compound  system  method  remark  result
amorphous InGaZnO4 of low density (4.75 g/cm³)  Zn atom (bonded to 4 O; 3.92 Å from the defect) at an O vacancy holding one H (charge +1; as H on metal; the missing O was bonded to 1 In and 2 Ga; nearest metals In at 2.0 Å, Ga at 2.7 Å, Ga at 2.9 Å, Zn at 3.2 Å and Zn at 3.3 Å)  HSE06 on r2SCAN geometries  such values missed their lab check; a learned potential made the glass; includes a lasting rearrangement of the glass  C_Q (e²qQ/h) of ⁶⁷Zn 25.4 MHz
a single C adatom on bare GaN(10-10)  -  r2SCAN+rVV10  not checked against measurements; one such structure, met by chance  adsorption energy referenced to the free atom, for the incorporated or reconstructed state -4.947 eV
neutral O atom interacting with a neutral Os atom in vacuum  lowest electronic state obtained, classical binary collision, repulsive part of the potential only, energy in the centre-of-mass frame  scalar-relativistic r2SCAN  not checked against measurements  elastic momentum-transfer cross section Q<sub>m</sub> at 100 eV 2.70 Å²; elastic momentum-transfer cross section Q<sub>m</sub> at 300 eV 1.73 Å²; elastic momentum-transfer cross section Q<sub>m</sub> at 1000 eV 0.932 Å²; elastic momentum-transfer cross section Q<sub>m</sub> at 3000 eV 0.455 Å²
clean Ru(0001) surface  reaction Ru(EtCp)(NC4H4) → Ru(EtCp)* + NC4H4* (Ru(EtCp)(NC4H4) = (ethylcyclopentadienyl)(pyrrolyl)ruthenium) at a full inhibitor layer of acetylacetone (enol) (bound by Hacac → C5H7O2* + ½ H2; 2.5 per nm²), 1.57 nm² supercell  rev-vdW-DF2//r2SCAN+rVV10  not checked against measurements; the inhibitors move aside, over an unknown barrier  energy change of reaction from isolated reactants to adsorbed products 0.99 eV